## monoclinic HfO2 (space group P21/c), Nb on Hf's site next to Sn on Hf's site, charge 0, spin 1/2, about C1 symmetry, nucleus: O with 1 Nb at 2.16 Å and 3 Hf at 2.16 to 2.26 Å, 2.16 Å from the atom with the most spin
r2SCAN on HSE06 geometries results
quadrupole coupling eQVzz/h of ¹⁷O: -1.06 MHz
net spin on the atom (in its Voronoi cell): 0.038 electrons

## cubic yttrium sesquioxide, Zr-on-Y substitution (Zr_{Y}), charge 0, spin 1/2, on the Y site with 6 O at a mean 2.28 Å, about C3 symmetry, nucleus: O with 4 Y at 2.24 to 2.31 Å, 4.09 Å from the atom with the most spin, mean of 3 alike
r2SCAN on HSE06 geometries results
quadrupole coupling eQVzz/h of ¹⁷O: -0.86 MHz
net spin on the atom (in its Voronoi cell): 0.036 electrons

## bixbyite diindium trioxide, Mg–F complex (Mg_{In}–F_{i}), charge -1, spin 1/2, on the In site with 6 O at a mean 2.18 Å, about C1 symmetry, nucleus: O with 1 Mg at 2.01 Å and 2 In at 2.18 to 2.26 Å, with the most spin
r2SCAN on HSE06 geometries results
remark: a lower, rearranged state exists
quadrupole coupling eQVzz/h of ¹⁷O: -13.1 MHz
net spin on the atom (in its Voronoi cell): 0.823 electrons

## MgO (magnesium monoxide), Ti–H complex (Ti_{Mg}–H_{i}), charge -1, spin 1, about C3v symmetry, nucleus: O with 5 Mg at 2.05 to 2.12 Å and 1 Ti at 2.23 Å, 2.23 Å from the atom with the most spin, mean of 3 alike
r2SCAN on HSE06 geometries results
quadrupole coupling eQVzz/h of ¹⁷O: -0.14 MHz
net spin on the atom (in its Voronoi cell): 0.035 electrons

## A-lanthanum sesquioxide, N–Zr complex (N_{O}–Zr_{La}), charge +1, spin 1/2, on the O site with 6 La at a mean 2.73 Å, about C1 symmetry, nucleus: O with 4 La at 2.36 to 2.50 Å, 4.87 Å from the atom with the most spin
r2SCAN on HSE06 geometries results
remark: this charge is never the stable one
quadrupole coupling eQVzz/h of ¹⁷O: -0.67 MHz
net spin on the atom (in its Voronoi cell): 0.015 electrons

## monoclinic zirconium(IV) oxide, N–Si complex (N_{O}–Si_{Zr}), charge 0, spin 1/2, on the O site with 4 Zr at a mean 2.21 Å, about C1 symmetry, nucleus: O with 3 Zr at 2.05 to 2.15 Å, 3.24 Å from the atom with the most spin
r2SCAN on HSE06 geometries results
remark: this charge is never the stable one
quadrupole coupling eQVzz/h of ¹⁷O: -0.57 MHz
net spin on the atom (in its Voronoi cell): 0.012 electrons

## β-Ga2O3 (space group C2/m), Ca on Ga's site next to In on Ga's site, charge 0, spin 1/2, on the Ga site with 6 O at a mean 2.00 Å and the Ga site with 6 O at a mean 2.00 Å, about C1 symmetry, nucleus: O with 2 Ga at 1.90 to 2.06 Å and 1 Ca at 2.32 Å, with the most spin
r2SCAN on HSE06 geometries results
quadrupole coupling eQVzz/h of ¹⁷O: -11.3 MHz
net spin on the atom (in its Voronoi cell): 0.712 electrons

## rutile TiO2 (space group P42/mnm), Ru on Ti's site, charge 0, spin 1, about D2h symmetry, nucleus: O with 3 Ti at 1.91 to 1.99 Å, 5.39 Å from the atom with the most spin, mean of 4 alike
PBEsol on HSE06 geometries results
remark: the sign means little, as η is near 1
quadrupole coupling eQVzz/h of ¹⁷O: 1.05 MHz

## α-aluminum(III) oxide, F–Ge complex (F_{O}–Ge_{Al}), charge +1, spin 1/2, about C1 symmetry, nucleus: O with 3 Al at 1.85 to 1.99 Å and 1 Ge at 1.89 Å, 1.89 Å from the atom with the most spin
r2SCAN on HSE06 geometries results
remark: this charge is never the stable one
quadrupole coupling eQVzz/h of ¹⁷O: 3.16 MHz
net spin on the atom (in its Voronoi cell): 0.111 electrons

## HfSiO4 (space group I41/amd), F on O's site next to P on Si's site, charge +1, spin 1/2, about Cs symmetry, nucleus: O with 1 P at 1.54 Å and 2 Hf at 2.20 to 2.41 Å, 1.54 Å from the atom with the most spin, mean of 2 alike
r2SCAN on HSE06 geometries results
remark: this charge is never the stable one
quadrupole coupling eQVzz/h of ¹⁷O: -5.18 MHz
net spin on the atom (in its Voronoi cell): 0.087 electrons

## ZnO (zinc monoxide), Cu–N complex (Cu_{Zn}–N_{O}), charge -1, spin 1/2, about C3v symmetry, nucleus: O with 3 Zn at 1.95 Å and 1 Cu at 2.04 Å, 2.04 Å from the atom with the most spin, mean of 3 alike
r2SCAN on HSE06 geometries results
quadrupole coupling eQVzz/h of ¹⁷O: 0.85 MHz
net spin on the atom (in its Voronoi cell): 0.032 electrons

## α-quartz silicon(IV) oxide, P–Sn complex (P_{Si}–Sn_{Si}), charge 0, spin 1/2, about C1 symmetry, nucleus: O with 1 Si at 1.60 Å and 1 Sn at 2.02 Å, 2.02 Å from the atom with the most spin
r2SCAN on HSE06 geometries results
quadrupole coupling eQVzz/h of ¹⁷O: 3.88 MHz
net spin on the atom (in its Voronoi cell): 0.184 electrons

## tetragonal ZrSiO4 (zirconium(IV) silicate) (space group I41/amd), F–N complex (F_{O}–N_{O}), charge -1, spin 1/2, about Cs symmetry, nucleus: O with 1 Si at 1.61 Å and 2 Zr at 2.15 to 2.18 Å, 2.15 Å from the atom with the most spin
PBEsol on HSE06 geometries results
remark: this charge is never the stable one; the sign means little, as η is near 1
quadrupole coupling eQVzz/h of ¹⁷O: -2.53 MHz

## monoclinic InGaZnO4 (indium gallium zinc oxide) (space group P2/m), O monovacancy (V_{O}), Ga and Zn ordered in rows, charge +1, spin 1/2, on the O site with 3 In and 1 Zn at a mean 2.12 Å, about Cs symmetry, nucleus: O with 1 Ga at 1.99 Å and 3 In at 2.18 to 2.23 Å, 2.18 Å from the atom with the most spin, mean of 2 alike
r2SCAN on HSE06 geometries results
remark: this charge is never the stable one
quadrupole coupling eQVzz/h of ¹⁷O: -1.65 MHz
net spin on the atom (in its Voronoi cell): 0.056 electrons

## ordered Hf0.5Zr0.5O2 (space group Pc), Y–H complex (Y_{Hf}–H_{i}), polar orthorhombic phase, Hf and Zr in alternate (001) planes, charge -1, spin 1/2, about C1 symmetry, nucleus: O with 1 Hf at 2.10 Å, 2 Zr at 2.13 to 2.20 Å and 1 Y at 2.38 Å, 2.2 Å from the atom with the most spin
r2SCAN on HSE06 geometries results
remark: this charge is never the stable one
quadrupole coupling eQVzz/h of ¹⁷O: 1.67 MHz
net spin on the atom (in its Voronoi cell): 0.051 electrons

## rutile germanium(IV) oxide, Ir-on-Ge substitution (Ir_{Ge}), charge +1, spin 1, about D2h symmetry, nucleus: O with 2 Ge at 1.91 Å and 1 Ir at 1.92 Å, 1.92 Å from the atom with the most spin, mean of 2 alike
r2SCAN on HSE06 geometries results
quadrupole coupling eQVzz/h of ¹⁷O: 6.77 MHz
net spin on the atom (in its Voronoi cell): 0.133 electrons

## orthorhombic Si2N2O (disilicon dinitride oxide) (space group Cmc21), Al–O complex (Al_{Si}–O_{N}), charge +1, spin 1/2, about C1 symmetry, nucleus: O with 2 Si at 1.61 to 1.64 Å, 2.72 Å from the atom with the most spin
r2SCAN on HSE06 geometries results
quadrupole coupling eQVzz/h of ¹⁷O: -5.04 MHz
net spin on the atom (in its Voronoi cell): 0.032 electrons